r2SCAN run on Zr4NbSiB2 [I4/mcm] finished: formation energy = -0.64 eV per atom
r2SCAN run on C2MgN2Pt [P63/mmc, No. 194] finished: formation energy = -0.25 eV per atom
r2SCAN run on Ca2H6Os [Fm-3m, No. 225] finished: formation energy = -0.71 eV per atom
HSE06 run on CsLiHfF6 [P312] finished: formation energy = -3.58 eV per atom
r2SCAN run on F3Pt [R-3, No. 148] finished: formation energy = -1.32 eV per atom
PBE run on CuGe2NdPt [P4/nmm, No. 129] finished: formation energy = -0.73 eV per atom
r2SCAN run on BaMg2O8P2 [R-3, No. 148] finished: formation energy = -2.97 eV per atom
optB86b-vdW run on PSI3 [P21/m] finished: formation energy = -0.01 eV per atom
r2SCANh run on ilmenite-type CaO3Sn finished: formation energy = -2.48 eV per atom
r2SCAN run on La2Pt5Si3 [Ibam, No. 72] finished: formation energy = -1.16 eV per atom
r2SCAN run on BaNiS2 [I212121] finished: formation energy = -1.34 eV per atom
PBE run on ErLaS2Se [Pnma, No. 62] finished: formation energy = -2.06 eV per atom
r2SCAN+U run on Ba2V3O9·H2O [Cm, No. 8] finished: formation energy = -2.51 eV per atom
r2SCAN+U run on F7MoPd [Imma, No. 74] finished: formation energy = -2.20 eV per atom
r2SCAN+rVV10 run on Gd2GeBr2 [P-3m1] finished: formation energy = -1.64 eV per atom
r2SCAN run on Ba3CaSe4 [P3m1, No. 156] finished: formation energy = -2.28 eV per atom
r2SCAN+rVV10 run on Br9OsS [P1, No. 1] finished: formation energy = -0.11 eV per atom
r2SCAN run on NiBe7B [R3m] finished: formation energy = 0.06 eV per atom
r2SCAN run on B2MoTi3 [Amm2, No. 38] finished: formation energy = -0.57 eV per atom
r2SCAN run on BaCuS2 [P21/c, No. 14] finished: formation energy = -1.26 eV per atom
r2SCAN run on HgTe [P4/mcc, No. 124] finished: formation energy = -0.07 eV per atom; vs lab value: HgTe (F-43m): formation enthalpy = -33.9 kJ/mol (298 K)
r2SCAN run on La2O6TiZn [P21/c, No. 14] finished: formation energy = -3.27 eV per atom
r2SCAN+rVV10 run on I7Tl [P4/mbm, No. 127] finished: formation energy = -0.16 eV per atom
r2SCAN run on B4FeMn3 [Pm, No. 6] finished: formation energy = -0.42 eV per atom